DFT results

- tetragonal HgCdTe2 (112) [zincblende (110)]/tetragonal CdZnTe2 (112) [zincblende (110)], coincidence cell 4: r2SCAN+rVV10 with dielectric-dependent hybrid r2SCAN band edges (remark: not checked against measurements) barrier height for holes going from HgCdTe2 to CdZnTe2 0.25 eV, barrier height for electrons going from CdZnTe2 to HgCdTe2 -1.06 eV
- AlAs0.125P0.8125Sb0.0625/Ge heterojunction, strained to GaAs (110): HSE06+SOC barrier height for holes going from AlAs0.125P0.8125Sb0.0625 to Ge -1.326 eV, calculated band gap of AlAs0.125P0.8125Sb0.0625 1.815 eV, calculated band gap of Ge 0.711 eV
- C2/c Li3TaO4(20-1) on P-421m BaTe3(100): r2SCAN+rVV10 work of separation 0.66 J/m2, shortest nearest-neighbor distance across the interface 2.58 angstrom, interface dipole -0.02 eV
- a-La0.7Lu0.3O1.09N0.27 on GaN: dielectric-dependent PBE0 (remark: a learned potential made the glass) calculated insulator bandgap E_g 3.497 eV
- tetragonal AgInS2 (110)/tetragonal ZnSnP2 (110) junction: r2SCAN+rVV10 work of separation 1.53 J/m2, distance between the closest film and substrate atoms 2.40 angstrom, interface dipole 0.24 eV
- Nb5Si3/AlN (10-10) Schottky contact: r2SCAN interface energy E_int 2.62 J/m2
- amorphous Ba2Y2O5 on InP: r2SCAN with hybrid band edges (remark: a learned potential made the glass; this method failed its lab check) electron tunneling barrier 1.801 eV, hole tunneling barrier 1.383 eV
- Pt in place of Ti at the interface of TiSi(010) on Si(110), 0.8×10¹⁴ per cm²: r2SCAN (remark: another sort of site lies lower; a nearly equal site gives another shift; an idealized interface; this method failed its lab check) n-type SBH modulation by the interfacial dopant, relative to the undoped contact -0.01 eV
- cubic Nb (110)/cubic AlP (110): r2SCAN+rVV10 with HSE06 band edges (remark: this method failed a lab check: a barrier's change between two metals on one substrate) barrier height Φ_Bn 0.48 eV, barrier height Φ_Bp 1.78 eV
- cubic ThTe (110)/tetragonal BaTiO3 (100) junction: r2SCAN+rVV10 shortest nearest-neighbor distance across the interface 2.26 angstrom, interface dipole -1.47 eV
- cubic NdHg (100)/orthorhombic ScAlN2 (010) [wurtzite (10-10)] junction: r2SCAN+rVV10 shortest nearest-neighbor distance across the interface 2.62 angstrom, interface dipole 1.51 eV
- ML α-In2Se3 (tetrahedral In down)/Sb (01-12) interface: r2SCAN+rVV10 with HSE06 band edges (remark: this method failed a lab check: a barrier's change between two contacts, against spectra) barrier height Φ_Bn 0.369 eV, barrier height Φ_Bp 1.169 eV
- F-43m CdSe(100) on P4/nmm LaCuOS(001): r2SCAN+rVV10 work of separation 0.86 J/m2, shortest nearest-neighbor distance across the interface 2.43 angstrom, interface dipole 0.21 eV
- orthorhombic PtGe2 (010)/monoclinic ZrO2 (11-1) junction: r2SCAN+rVV10 shortest nearest-neighbor distance across the interface 1.85 angstrom, interface dipole 0.63 eV
- I4/mmm Ba2ZrS4(001) on P-4m2 AlInAs2(112) [zincblende (110)]: r2SCAN+rVV10 with HSE06 band edges barrier height for holes going from Ba2ZrS4 to AlInAs2 -1.04 eV, barrier height for electrons going from AlInAs2 to Ba2ZrS4 -1.07 eV
- orthorhombic Hf3AlN (010)/tetragonal IrO2 (100) junction: r2SCAN+rVV10 work of separation 6.91 J/m2, shortest nearest-neighbor distance across the interface 2.14 angstrom, CPD -1.76 eV
- Sn (100)/Sr-terminated SrVO3 (001): r2SCAN+rVV10 work of separation 0.75 J/m2, work of adhesion W_ad (at most 2γ_metal) 0.75 J/m2, contact angle (CA) 75 deg, interfacial spacing d 2.99 angstrom
- hexagonal TaSi2 (10-10)/orthorhombic Ca3AsN (100) junction: r2SCAN+rVV10 shortest nearest-neighbor distance across the interface 1.96 angstrom, interface dipole 2.68 eV
- ScSi/Si (111) Schottky contact, with Au segregation: r2SCAN with HSE06 band edges (remark: this method failed its lab check) barrier height Φ_Bn 0.48 eV, barrier height Φ_Bp 0.64 eV
- hexagonal YCuO2 (11-22)/cubic AlSb (100): r2SCAN+rVV10 with HSE06 band edges barrier height for holes going from YCuO2 to AlSb -1.64 eV, barrier height for electrons going from AlSb to YCuO2 0.74 eV
- I-42d CdSnAs2(100) on I-42d CuAlTe2(001), fit 2: r2SCAN+rVV10 with HSE06 band edges (remark: not checked against measurements) barrier height for holes going from CdSnAs2 to CuAlTe2 -0.11 eV, barrier height for electrons going from CuAlTe2 to CdSnAs2 -2.03 eV
- Fe (110)/Sr-terminated SrMoO3 (001): r2SCAN+rVV10 work of separation 1.35 J/m2, work of adhesion W_ad (at most 2γ_metal) 1.35 J/m2, contact angle (CA) 122 deg, interfacial spacing d 2.30 angstrom
- tetragonal MgGeP2 (110)/tetragonal CdSiAs2 (110): r2SCAN+rVV10 (remark: not checked against measurements) barrier height for holes going from MgGeP2 to CdSiAs2 -0.56 eV, barrier height for electrons going from CdSiAs2 to MgGeP2 0.01 eV
- orthorhombic Cu2CdSiSe4 (110)/tetragonal GdVO4 (110) junction: r2SCAN+rVV10 work of separation 0.56 J/m2, shortest nearest-neighbor distance across the interface 2.04 angstrom, interface dipole -0.02 eV
- I-42d AgAlSe2(101) on I-42d CdGeAs2(101), fit 2: HSE06 (remark: this method missed its lab check) barrier height for holes going from AgAlSe2 to CdGeAs2 -1.50 eV, barrier height for electrons going from CdGeAs2 to AgAlSe2 0.35 eV
- tetragonal AgInTe2 (001)/cubic CdTe (100), coincidence cell 2: r2SCAN+rVV10 with dielectric-dependent hybrid r2SCAN band edges (remark: not checked against measurements) barrier height for holes going from AgInTe2 to CdTe 0.47 eV, barrier height for electrons going from CdTe to AgInTe2 -0.22 eV
- crystalline Ir/a-HfO2 stack, with 4.5 O/nm² at the interface: r2SCAN (remark: a learned potential made the glass) vacuum work function of the separated metal slab 6.277 eV, unrelaxed interfacial separation energy per unit area 1.765 J/m2
- amorphous Sc0.8B0.2O1.5 on InGaAs2: r2SCAN with hybrid band edges (remark: a learned potential made the glass; this method failed its lab check) electron tunneling barrier 3.041 eV, hole tunneling barrier 2.868 eV
- Tl (0001)/MoC (10−10): r2SCAN+rVV10 work of separation 1.67 J/m2, work of adhesion W_ad (at most 2γ_metal) 0.94 J/m2, contact angle (CA) 0 deg, interfacial spacing d 2.37 angstrom
- amorphous Ta2Ti2O9 on GaSb: r2SCAN with hybrid band edges (remark: a learned potential made the glass; this method failed its lab check) electron tunneling barrier 1.053 eV, hole tunneling barrier 3.582 eV
- cubic NiMnSb (111)/rhombohedral InSe (0001): r2SCAN+rVV10 with HSE06 band edges (remark: this method failed a lab check: a barrier's change between two metals on one substrate) barrier height Φ_Bn 0.65 eV, barrier height Φ_Bp 0.48 eV
- Mo0.5W0.5Se2/HfSe2 heterobilayer: HSE06 with r2SCAN's spin-orbit shift calculated band gap of HfSe2 1.132 eV, calculated band gap of Mo0.5W0.5Se2 1.759 eV